Compound & Symmetry & Functional & Heat of formation [eV per atom] \\
\hline
BeSiO$_{3}$ & No. 167 & DFT-r2SCAN & -2.7 \\